[DFT (r2SCAN)] Ta8WRe3Au12 in Pm, #6: formation enthalpy = -0.15 eV per atom
[r2SCAN+rVV10] CaP3NOF18 in P1, #1: formation enthalpy = -2.76 eV per atom
[HSEsol] Cu2Hg3Ga2S2Cl6 in P-1, #2: formation enthalpy = -0.76 eV per atom
[DFT (r2SCAN)] beta-PbF2: formation enthalpy = -2.56 eV per atom; vs observed: formation enthalpy -675.99 kJ/mol, or -2.3354 eV/atom (β, 298.15 K)
[DFT (r2SCAN)] MgCu2Sn in Fm-3m, #225: formation enthalpy = -0.01 eV per atom
[DFT (r2SCAN)] AuZn2 in Pnma, #62: formation enthalpy = -0.20 eV per atom
[r2SCANh] ZnAlON in I41md, #109: formation enthalpy = -1.51 eV per atom
[DFT (r2SCAN)] AgCu2Cd2V3O12 in I41/a, #88: formation enthalpy = -1.76 eV per atom
[DFT (r2SCAN)] Rb3AgAu3 in Cmcm: formation enthalpy = -0.26 eV per atom
[r2SCAN+U] MgFe2F6 in Pnnm, #58: formation enthalpy = -2.89 eV per atom
[DFT (r2SCAN)] SrHfS2 in P63/mmc, #194: formation enthalpy = -1.74 eV per atom
[DFT (r2SCAN)] Nd3Th4N7 in R3, #146: formation enthalpy = -1.72 eV per atom
[r2SCAN+rVV10] Na2PdP2 in Cmcm, no spin: formation enthalpy = -0.38 eV per atom
[DFT (r2SCAN)] Ho6PoO12 in R-3, #148: formation enthalpy = -3.33 eV per atom
[DFT (r2SCAN)] aragonite-type LaBO3: formation enthalpy = -3.34 eV per atom
[optB86b-vdW] Rb6O in Cmmm, #65: formation enthalpy = -0.46 eV per atom
[r2SCAN+rVV10] SrPdO3 in Pnma, #62: formation enthalpy = -1.65 eV per atom
[DFT (r2SCAN)] Zr3O4 in P-4m2, #115: formation enthalpy = -3.21 eV per atom
[DFT (r2SCAN)] beta-Ca2SiO4 in P21/c: formation enthalpy = -3.31 eV per atom; vs observed: formation enthalpy -2255 kJ/mol (β (larnite), 298.15 K)
[r2SCAN+rVV10] Al3SnGeSb3 in R3m, #160: formation enthalpy = -0.14 eV per atom
[DFT-PBEsol] Sr2ReC2 in Pnma: formation enthalpy = 0.10 eV per atom
[hybrid DFT (HSE06)] LaY3C2S2 in R-3m, #166: formation enthalpy = -1.35 eV per atom
[r2SCAN+U] MgNi2O4 in I41/amd, #141: formation enthalpy = -1.56 eV per atom
[DFT (r2SCAN)] Rb2Si4O9 in P21/m, #11: formation enthalpy = -2.82 eV per atom; vs observed: Rb2Si4O9 (phase not stated): formation enthalpy -980.8 kcal/mol, or -2.835 eV/atom (single crystal, 298 K)
[DFT (r2SCAN)] CoNi4Zn2Si8 in C2/m: formation enthalpy = -0.35 eV per atom
[r2SCAN+U] Ni2Ga2Ge2O9 in P-3c1, #165: formation enthalpy = -1.79 eV per atom
[DFT (r2SCAN)] SiO2 in P6222, #180: formation enthalpy = -3.01 eV per atom; vs observed: SiO2 (amorphous): formation enthalpy -903.49 kJ/mol, or -3.1213 eV/atom (298.15 K)
[r2SCAN+rVV10] Be5ZnAs2Se3 in C2221, #20: formation enthalpy = -0.57 eV per atom
[DFT (r2SCAN)] ScAlF6 in R-3, #148: formation enthalpy = -4.07 eV per atom
[DFT (r2SCAN)] ordered Ga0.25Al0.75B in R-3m, #166: formation enthalpy = 0.00 eV per atom
[DFT (r2SCAN)] Hf3Si in I-4, #82: formation enthalpy = -0.54 eV per atom
[DFT (r2SCAN)] ZnGa2GeN4 in P-42m, #111: formation enthalpy = -0.46 eV per atom